First-principles data

| Compound | Space group | Case | Functional | Phonon cutoff energy [meV] |
|---|---|---|---|---|
| wurtzite MgSe | P63mc | electrons | PBEsol on HSE06 bands | 43 |